When the reaction [C6H6N]* + Ru(PhEt)(Et-chd) → [C6H6N]Ru(PhEt)* + Et-chd (Ru(PhEt)(Et-chd) = (1-ethyl-1,4-cyclohexadiene)(ethylbenzene)ruthenium) at a full inhibitor layer of aniline (bound by aniline → C6H6N* + ½ H2; 4.5 per nm²), less one molecule per cell, on bare TiN(100) slab (supercell area of 1.78 nm²) is calculated with rev-vdW-DF2//r2SCAN+rVV10 (remark: not checked against measurements; from a constrained structure, not a true saddle), the TS energy relative to separated reactants is 1.86 eV.
We ran a collision-limit estimate on ωB97M(2)//PBE0-D3(BJ) on the gas-phase reaction Mg(NHtBu)2 → Mg(NHtBu) + NHtBu (remark: not checked against measurements) and found that its log₁₀ of the upper-bound high-pressure-limit rate coefficient in s⁻¹ at 200 °C is -15.6, its log₁₀ of the upper-bound high-pressure-limit rate coefficient in s⁻¹ at 300 °C is -9.4 and its log₁₀ of the upper-bound high-pressure-limit rate coefficient in s⁻¹ at 400 °C is -5.0.
When MoCl5 adsorbed on a full inhibitor layer of acetylacetone (enol) (bound by Hacac → C5H7O2* + ½ H2; 3.3 per nm²) on clean Mo(110) surface (10 Pa gas pressure, 1.54 nm² cell) is calculated with transition-state theory on rev-vdW-DF2//r2SCAN+rVV10 (remark: not checked against measurements; each molecule is taken to wait as the bound ion; the adsorbed precursor is ionized, so this holds only at about one per cell; with estimated vibrations), the log₁₀ of the equilibrium fractional surface coverage of the undissociated molecule at 400 °C, reactions excluded is -2.8.
We ran r²SCAN on a Ga atom (bonded to 4 O at 1.83 to 1.92 Å) in InGaZnO4 (amorphous, quench rate = 3 K/ps) (defect-free, melt-quenched sample 1) (remark: such values missed their lab check; a learned potential made the glass) and found that its ⁷¹Ga C_Q is 15.9 MHz and its quadrupolar asymmetry is 0.67.
When an O atom (bonded to 1 In, 1 Ga and 1 Zn; 3.26 Å from the defect) at interstitial H (charge -1; as a hydroxyl; nearest metals Zn at 2.3 Å, In at 2.6 Å, Ga at 2.7 Å, In at 2.8 Å and Ga at 2.8 Å) in amorphous 1:1:4 indium-gallium-zinc oxide is calculated with r²SCAN (remark: not checked against measurements; a learned potential made the glass; it may ionize in a larger cell; metals trap two of the electrons, and in HSE06 such forms are almost never as stable as charge +1; without the cell's charged background, about 0.2 eV higher per unit of positive charge; with the core hole its sign may differ), the O 1s XPS binding energy shift (initial-state approximation) referenced to the mean of all O sites in the defect-free film is -0.08 eV and the initial-state ΔBE(O 1s) vs. the same atom without the defect is -0.14 eV.
When a freestanding 0.65-nm-diameter nanowire oriented along the [100] direction of Ta (Im-3m) (periodic cell of 6 atoms, current parallel to the wire, at 300 K) is calculated with r²SCAN (remark: not checked against measurements), the ballistic conductance at -0.2 eV relative to the Fermi level is 6.12 G₀, the ballistic conductance at -0.1 eV relative to the Fermi level is 7.35 G₀, the ballistic conductance at +0.1 eV relative to the Fermi level is 7.61 G₀ and the ballistic conductance at +0.2 eV relative to the Fermi level is 7.94 G₀.
We ran ωB97M-V/C-PCM//B3LYP-D4 on the reaction H2O + Si(GeH3)4 → Si(OH)(GeH3)3 + GeH4 in aqueous solution (solutes in molecular (undissociated) form, 1 M in pure water, implicit solvation only) (remark: checked against only a few measurements) and found that its free energy of reaction ΔGr (T = 25 °C) is -44.6 kJ mol⁻¹.
When the polar dissociation of an isolated CoCl(NH2) molecule to Co(NH2)⁺ and Cl⁻ by electron impact is calculated with B2GP-PLYP-D3(BJ)//ωB97X-D3(BJ) (remark: not checked against measurements; an electronic state is unsure), the Eth (thermochemical, 0 K) is 8.30 eV.
We ran CCSD(T)//ωB97X-D3(BJ) on the gas-phase silylation Al(C2H5)3 + Si2H6 → Al(C2H5)2(SiH3) + SiH3CH2CH3 (remark: not checked against measurements) and found that its ΔH of reaction at 298 K is -8.6 kJ mol⁻¹.
We ran r2SCAN + transition-state theory with a kT/h prefactor on a regular C-C bond near the SiO2/4H-SiC interface (polar faces, model 4) (1.1 Å into the 4H-SiC from interface 1, the Si face, (0001), of 4H-SiC against SiO2, total charge 0, reaction: C-C + NH3 → C-NH2 + H-C) (remark: one path at one site in one model; not checked against measurements) and found that its log10 of the ZPE-corrected forward rate constant in s⁻¹ at 125 °C is -26.8, its log10 of the ZPE-corrected forward rate constant in s⁻¹ at 400 °C is -10.3, its decadic logarithm of the ZPVE-corrected rate constant of the reverse reaction in s⁻¹ at 125 °C is -10.4 and its decadic logarithm of the ZPVE-corrected rate constant of the reverse reaction in s⁻¹ at 400 °C is -0.7.
We ran harmonic transition-state theory on optB88-vdW//rev-vdW-DF2 on the ligand dissociation step Ru[C(CH2)3](CO)(ad) → Ru(CO)(ad) + C(CH2)3(ad) at the (10-11) face of Ru (tmm: trimethylenemethane) (remark: the same calculation in rev-vdW-DF2 missed its lab check on barriers; no saddle was found on the path) and found that its base-10 logarithm of the forward reaction rate constant in s⁻¹ at 200 °C is 6.8, its base-10 logarithm of the forward reaction rate constant in s⁻¹ at 300 °C is 8.1, its base-10 logarithm of the forward reaction rate constant in s⁻¹ at 400 °C is 9.0 and its log10 of the site-normalized backward rate constant in s⁻¹ at unit coverages, 300 °C is 7.2.
When the hydrogen-boron pair (H_i–B_Si) in β-Si3N4 (overall spin moment 1 μB when the defect charge is -1, 0 μB when it is -2, metastable arrangement when it is -2) is calculated with HSE06 (remark: one charge is never the lowest (negative U); it has rearranged away from the named sites; the pair isn't bound at some charges; one vibration describes it poorly; such barriers missed their lab check, and real ones can be far lower), the classical electron capture barrier at charge -1 from the configuration coordinate diagram is 0.46 eV, the non-radiative electron-capture barrier by Marcus theory, starting from charge state -1 is 0.06 eV and the activation barrier for capture of a hole at charge -2, Marcus model is 0.23 eV.